Simulation summary

Task: estimate the PBEsol ΔSCF on r2SCAN+rVV10 geometries result for an Al atom (in C4H13AlNO; bonded to H, O and N, and to 3 O of the surface) of the adsorbed product of the step O-AlH2(NEtMe2)* + H2O → O-AlH(OH)(NEtMe2)* + H2 (earlier: AlH3(NEtMe2) binds at O-H and loses H as H2) on hydroxylated α-Al$_2$O$_3$(0001) slab carrying 15.3 bridging OH groups per square nanometer of surface (at a coverage of 0.73/nm²) (remark: its lab check passed, but had no case like this; the product may have lower forms).
Answer: core-level Al 2p3/2 binding-energy shift (relative to the substrate's own line) -0.11 eV

Q: What does HSE06 ΔSCF on r2SCAN+rVV10 geometries give for an Al atom (bonded to 3 Cl, and to O of the surface) of intact adsorbed AlCl3 on hydroxylated monoclinic HfO$_2$ (001) facet with 7.6 μ-OH groups per nm² (at a coverage of 0.95/nm²) (remark: not checked against measurements; at best metastable, as a reacted form is lower)?
A: The core-level Al 2p3/2 binding-energy shift (relative to Al bonded to 3 Cl in gaseous AlCl3) is -2.71 eV.

Task: estimate the PBEsol ΔSCF on r2SCAN+rVV10 geometries result for an Al atom (bonded to O and 2 C, and to O of the surface) of intact adsorbed AlMe2(OiPr) on bare MgO(100) (coverage 0.71 per nm²) (remark: not checked against measurements).
Answer: core-level Al 2p3/2 binding-energy shift (relative to Al bonded to O and 2 C in gaseous AlMe2(OiPr)) -2.18 eV

Q: What does r2SCAN ΔSCF on r2SCAN+rVV10 geometries give for an Al atom (in C4H10AlO; bonded to O and C, and to 2 N and 2 Ti of the surface) of the adsorbed product of the step AlMe2(OiPr) → AlMe(OiPr)* + Me* on bare TiN(100) (coverage 0.86 per nm²) (remark: not checked against measurements; the program warned about the relaxation's electronic state; the product may have lower forms)?
A: The core-level Al 2p3/2 binding-energy shift (relative to Al bonded to O and 2 C in gaseous AlMe2(OiPr), after adding the adsorbate-free surface's work function) is -2.57 eV, the initial-state part of the Al 2p3/2 shift (relative to Al bonded to O and 2 C in gaseous AlMe2(OiPr), after adding the adsorbate-free surface's work function) is 0.07 eV and the final-state (screening) part of the Al 2p3/2 shift (relative to Al bonded to O and 2 C in gaseous AlMe2(OiPr), after adding the adsorbate-free surface's work function) is -2.64 eV.

Task: estimate the r2SCAN ΔSCF on r2SCAN+rVV10 geometries result for an Al atom (in C2H6Al; bonded to 2 C, and to 2 O of the surface) of reacted AlMe3 (split into C2H6Al (on O) and CH3 (on Zn)) on hydroxylated wurtzite ZnO(0001), with 5.6 bridging OH per nm² (coverage 0.92 per nm²) (remark: not checked against measurements; the slab has an unscreened polarization field; other products may be lower).
Answer: core-level Al 2p3/2 binding-energy shift (relative to Al bonded to 3 C in gaseous AlMe3) -3.23 eV, initial-state part of the Al 2p3/2 shift (relative to Al bonded to 3 C in gaseous AlMe3) -2.00 eV and final-state (screening) part of the Al 2p3/2 shift (relative to Al bonded to 3 C in gaseous AlMe3) -1.23 eV

Task: estimate the r2SCAN ΔSCF on r2SCAN+rVV10 geometries result for a surface Al atom (bonded to 3 N, and to C of the adsorbate; level with the adsorbate-free surface's top heavy atom) beside intact adsorbed GaEt3 on bare AlN(10$\bar{1}$0) surface (at a coverage of 1.08/nm²) (remark: its lab check passed, but had no case like this; at best metastable, as a reacted form is lower).
Answer: core-level Al 2p3/2 binding-energy shift (relative to the substrate's own line) 0.59 eV, initial-state part of the Al 2p3/2 shift (relative to the substrate's own line) 0.56 eV and final-state (screening) part of the Al 2p3/2 shift (relative to the substrate's own line) 0.03 eV